DFT results

tetragonal CeThN2Te [I4mm] was studied in DFT (r2SCAN), where its density ρ equals 8.21 g/cm³, its E_hull (compound itself excluded from the hull) equals 5 meV/atom and its cohesion energy equals 6.29 eV atom⁻¹.
trigonal ScCuBeP2 [P3m1] was studied in DFT (r2SCAN), where its cell volume per atom equals 14.9 Å³ per atom.
Within r2SCAN+rVV10, cubic Tl4IBr3 [Im-3m] is found to have a static dielectric constant κ of 52.2.
Within an optimally tuned hybrid (PBE-based, with a spin-orbit correction), rhombohedral ScGa3O6 [R3] is found to have a calculated difference between the minimum direct gap and the fundamental gap with the optimally tuned hybrid functional of 0.13 eV.
Within DFT (r2SCAN), hexagonal Ca4Ga3Si5 [P-6m2] is found to have a flat-surface solar absorptance of 50 %, a plasmonic quality factor −ε1/ε2 at 555 nm of 0.00, a reflectance at 555 nm of 30 %, a daylight transmittance at a film thickness of 10 nm of 51 %, a 555 nm reflectivity contrast between light polarizations of 8 points and a second-highest principal plasma energy divided by the highest of 1.
KVMoO6 [Cm] was studied in r2SCAN+rVV10, where its total magnetic moment per atom equals 0.00 μ_B/atom.
rhombohedral La4YS [R-3m] was studied in the learned potential PET-MAD, at its own relaxed structure and not DFT's, where its volume V after geometry optimisation with a machine-learned force field equals 34.70 Å³ per atom, its MLFF-predicted E_form after MLFF relaxation equals -0.655 eV atom⁻¹ and its energy relative to competing phases from a machine-learning potential at its own optimized geometries equals 174 meV/atom.
tetragonal AgSrN [P4_2/mmc] was studied in DFT (PBE), where its density ρ equals 5.75 g/cm³, its E_hull (compound itself excluded from the hull) equals 178 meV/atom, its cohesion energy equals 3.36 eV atom⁻¹ and its N(EF) equals 0.02 per eV per atom.
orthorhombic Li5TaS4Br2 [Amm2] was studied in DFT (r2SCAN), where its density ρ equals 3.27 g/cm³, its E_hull (compound itself excluded from the hull) equals 44 meV/atom and its cohesion energy equals 3.99 eV atom⁻¹.
Within r2SCAN+rVV10, orthorhombic LaBi3S6 [Pmn2_1] is found to have a frequency of the lowest Γ-point optical mode of 15 cm^-1, an ω_max(Γ) with LO–TO splitting of 309 cm^-1 and a mean polar phonon frequency of 34 cm^-1.
orthorhombic LaScSi2H2 [Amm2] was studied in DFT (r2SCAN), where its lowest principal value of ρe-ph at 300 K from the r2SCAN functional equals 18.76 uOhm cm, its ratio of the largest to the smallest principal resistivity calculated with r2SCAN equals 2.12, its phonon-limited resistivity at 77 K from the Ziman formula (r2SCAN) equals 3.12 uOhm cm, its temperature coefficient of the phonon-limited resistivity at 300 K equals 0.43 % per K, its Drude mean free time of electrons at 300 K from the r2SCAN functional equals 19.7 fs and its ħω_p (r²SCAN) equals 3.03 eV.
trigonal LiBaRhF6 [P312] was studied in DFT (r2SCAN), where its E_f equals -2.93 eV atom⁻¹.
Measurements on SbPO4 (P21/m) find a density of 4.45 g/cm³ (X-ray density). monoclinic antimony phosphate (SbPO4) [P2_1/m] was studied in hybrid DFT (HSE06), where its calculated min. direct gap equals 5.97 eV, its density ρ equals 4.10 g/cm³ and its E_hull (compound itself excluded from the hull) equals -77 meV/atom.
Within r2SCAN, averaged at 300 K, tetragonal Li2MgZnSb2 [I-42d] is found to have a ⟨mh*⟩ of 0.37 m_e.
Within hybrid DFT (HSE06), trigonal InAlTeO6 [P312] is found to have a calculated band-gap energy of 3.85 eV.
tetragonal InPS4 [I-4] (gap: HSE06) was studied in the Bethe-Salpeter equation (on r2SCAN's bands, from HSE06's gap), where its energy of the lowest optically active exciton (with Eg from HSE06) equals 3.35 eV.
Within DFT (PBEsol), orthorhombic YPdIn2 [Cmcm] is found to have an E_f of -0.71 eV atom⁻¹.
Within hybrid DFT (HSE06), rhombohedral CoSn3PO4 [R3m] is found to have a calculated band-gap energy of 1.61 eV.
tetragonal Nb2MoPd2 [I4/mmm] was studied in DFT (r2SCAN), where its cell volume per atom equals 16.2 Å³ per atom.
orthorhombic TiPN3 [Cmcm] was studied in DFT (r2SCAN), where its E_f equals -0.91 eV atom⁻¹.
Within the Bethe-Salpeter equation (on r2SCAN's bands), monoclinic RbAs2F7 [C2] (gap: G0W0) is found to have a lowest singlet exciton binding energy from the Bethe–Salpeter equation of 2.113 eV, a first bright exciton energy above S1 of 0.000 meV, an energy of the first non-dark singlet exciton relative to the lowest singlet of 0.000 meV, a total oscillator strength of the lowest bright exciton of 1.80 per nm³, an oscillator strength of the first bright exciton along its strongest polarization direction of 5.4 per nm³ and an exciton singlet–triplet splitting of 1549.4 meV.
monoclinic CuIr2Te4 [P2/m] was studied in DFT (r2SCAN), where its total magnetic moment per atom equals 0.00 μ_B/atom.
rhombohedral Sc3CuB [R-3c] was studied in DFT (PBE), where its cell volume per atom equals 19.2 Å³ per atom.
Within DFT (r2SCAN), Tl2TeO3 [P3] is found to have an E_f of -0.93 eV atom⁻¹.